{"formula": "TaNbMo2Ir4Si4", "sg": "Pm", "xc": "GGA-PBEsol", "average distance from Ta to its 15 nearest neighbors [Å]": 2.925, "average distance from Nb to its 15 nearest neighbors [Å]": 2.925}